| compound | space group | method | remark | mixing energy relative to CrO₃ and MoO₃ in the Ama2 structure [meV per atom] |
|---|---|---|---|---|
| CrMoO₆ | Pm, No. 6 | PBE+D3(BJ) | doubtful: the cell and its end members may not have kept one structure | 5.675 |